Simulation summary

formula & space group & method & remark & orientationally averaged effective hole mass (harmonic average) [m0] \\
\hline
C5H4N2S2 & P21/m & rVV10 & doubtful & 3.514 \\